Crystal  Space group  System  Functional  Work function [eV]
cerium manganese silicide (CeMn2Si2)  I4/mmm, no. 139  (001) slab, Si-terminated, with 2 Mn beneath  r²SCAN  4.99
SrMgAu2Ga2  P-3m1  (10-10) surface, ending in half a plane of SrMg over AuGa  r²SCAN  3.27
Ta3Sb  Pm-3n  (100) surface, ending in half a plane of Ta over Ta2Sb  r²SCAN  3.85
MnSi4P4  P1, no. 1  (010) slab, P-terminated, with Si beneath  r²SCAN  4.88